Simulation summary

InGaZnO₄ in a low-density amorphous state at 5.53 g/cm³, O atom (bonded to 3 Ga; 2.17 Å from the defect) at an O vacancy (charge +2; the missing O was bonded to 1 In, 1 Ga and 1 Zn; nearest metals Ga at 2.0 Å, Zn at 2.1 Å, In at 2.3 Å, Ga at 2.6 Å and Ga at 3.3 Å) / r2SCAN meta-GGA (remark: such values missed their lab check; a learned potential made the glass; includes a lasting rearrangement of the glass) / electric quadrupole coupling constant C_Q of the O-17 nucleus 6.05 MHz / quadrupole asymmetry parameter η 0.10
non-crystalline In–Ga–Zn oxide with [In]:[Ga]:[Zn] = 1:1:2, O atom (bonded to 2 In and 2 Zn; 2.71 Å from the defect) at interstitial H (charge -1; as H on metal; nearest metals In at 1.8 Å, In at 2.0 Å, In at 2.9 Å, Zn at 3.0 Å and Zn at 3.0 Å) / LAK on r²SCAN geometries (remark: such values missed their lab check; a learned potential made the glass; usually not the lowest form at this charge; includes a lasting rearrangement of the glass) / electric quadrupole coupling constant C_Q of the O-17 nucleus -2.78 MHz